We ran MACE-MPA-0 (machine-learned potential) on Y2C2N4O [C2/c] (-0.5% biaxial strain in the (001) plane) and found that its cell volume per atom is 12.5 A^3/atom.
When ordered AlSe$_{0.25}$S$_{0.75}$ [P3m1] is calculated with PET-OMAD-S+D3(BJ) (machine-learned potential) (remark: without LO-TO splitting), the highest optical phonon frequency at Γ is 492 cm-1.
We ran PBEsol on TiNbN2 [Pmm2] and found that its cell volume per atom is 10.1 A^3/atom.
We ran PBEsol on ordered In$_{0.5}$Ga$_{0.5}$P [Pmmn] and found that its density of states within about 0.2 eV of the Fermi energy is 0.475 states/eV per atom.
We ran PBE on MgZnO2 [R3m] (+3% biaxial strain in the (0001) plane) and found that its strain energy E$_{s}$ is 15.98 meV atom⁻¹ and its direction-averaged in-plane stress σ$_{ip}$ (positive for tension) is 6.853 GPa.
When ordered Ta$_{0.5}$Nb$_{0.5}$C [R$\bar{3}$m] (+0.75% uniaxial strain along [0001]) is calculated with MACE-MPA-0 (machine-learned potential), the lowest optical phonon frequency at Γ (imaginary shown as negative) is 97.26 cm-1.
We ran PBEsol on ordered Mg$_{0.75}$Zn$_{0.25}$O [Pm$\bar{3}$m] and found that its theoretical smallest direct gap is 3.129 eV.
When Au$_{2}$Rb$_{2}$I$_{5}$Cl [Cm] (-3% biaxial strain in the (100) plane) is calculated with LDA, the cell volume per atom is 33.3 A^3/atom.
We ran PBE on AlGa$_{2}$LuO$_{6}$ [Cm] and found that its shortest O–neighbor distance in the first coordination shell is 1.766 Å and its largest O–ligand distance in the first coordination shell is 2.238 Å.
When HgCrSbO4 [Pnma] is calculated with r²SCAN, the net magnetization is 0.00 Bohr magnetons per atom.
When Li$_{4}$NH [I4$_{1}$/a] is calculated with revPBE+D3(BJ), the directionally averaged hole effective mass (harmonic mean) is 2.545 m0.
When TiHfCN [R-3m] (+2% uniaxial strain along [11-20], other dimensions held) is calculated with PET-OMAD-S (machine-learned potential), the strain energy E$_{s}$ is 5.889 meV atom⁻¹ and the uniaxial tensile stress (negative in compression) is 8.649 GPa.
When ordered Hf$_{0.25}$Zr$_{0.75}$O$_{2}$ [Amm2] (+1.5% biaxial strain in the (001) plane) is calculated with PET-MAD-S 1.6 (machine-learned potential), the strain energy E$_{s}$ is 8.829 meV atom⁻¹ and the direction-averaged in-plane stress σ$_{ip}$ (positive for tension) is 8.202 GPa.
We ran PBE on ZrMo5N6 [C2/m] and found that its theoretical energy gap is 0.00 eV.
We ran PET-MAD-S 1.6 (machine-learned potential) on SnSi$_{5}$C$_{4}$Ge$_{2}$ [P3m1] and found that its incompressibility is 136 GPa.
We ran PBE on ZrTiCrN$_{3}$ [Imm2] and found that its net magnetization is 0.36 Bohr magnetons per atom.